Calculated properties

Within r²SCAN+rVV10, a surface Cu atom (bonded to H and 8 Cu; level with the adsorbate-free surface's top heavy atom; one of 4 alike) beside reacted trisilylamine (split into H8NSi3 (on Cu) and H (on Cu)) on Cu(100) (clean surface) (coverage = 0.99/nm2) (remark: other products may be lower) is found to have a d(Cu–H) of 1.87 Å, a length of the shortest copper–copper bond of 2.47 Å and a longest Cu–Cu bond length of 2.55 Å.